* hydroxylated α-cristobalite SiO₂(101) (single silanols, 4.9 OH/nm²), band of the symmetric Si-C stretch of CH3 bonded to Si (mixed with the symmetric Si-O stretch of O bonded to two Si; one mode per cell) at the reacting site before the step O-SiMe3* + SiH(NMe2)3 → O-SiH(NMe2)2* + SiMe3(NMe2) (earlier: SiMe3(NMe2) binds at O-H and loses NMe2 as HNMe2), 1.6 nm² surface cell: r²SCAN+rVV10 (remark: such values missed their lab check in r2SCAN+rVV10; less sure, as it couples to atoms that were held) harmonic frequency ω 600 cm^-1, ω_harm (D in place of H) 545 cm^-1
* a-HfO₂ (6.7 OH/nm²), band of the O-H stretch of hydrogen-bonded OH bonded to two Hf (the lower in wavenumber of 2 such; one mode per cell) at the reacting site after the step O-H* + MoO2Cl2 → O-MoO2Cl* + HCl, 1.2 nm² surface cell: DFT-PBEsol (remark: such values missed their lab check in r2SCAN+rVV10; one small patch, and a learned potential made the glass; the product may have lower forms) harmonic frequency ω 3298 cm^-1
* otherwise H-covered Si(110), band of the Si-H stretch of SiH bonded to Ge and two Si (one mode per cell) at the reacting site after the step BH3(g) → BH2* + H* (at two bonded surface atoms (bare Ge and bare Ge)), 1.3 nm² cell: r²SCAN+rVV10 (remark: the product may have lower forms) harmonic frequency ω 2154 cm^-1, anharmonic wavenumber estimated from a Morse potential 2075 cm^-1, ω_harm (D in place of H) 1549 cm^-1
* NH₂/NH-terminated β-Si₃N₄(0001) (6.0 NH₂ nm⁻², 6.0 NH nm⁻²), band of the bend of CH bonded to two C and Ru (mixed with the C-C stretch of CH bonded to two C and Ru; the highest in wavenumber of 4 such; 2 modes per cell) at the reacting site after the step N-H* + RuCp2 → N-Ru(C5H5)* + CpH, 1.5 nm² surface cell: r²SCAN+rVV10 (remark: such values missed their lab check in r2SCAN+rVV10; the product may have lower forms) intensity-weighted centroid of the harmonic frequencies 1423 cm^-1, ω_harm (D in place of H) 1300 cm^-1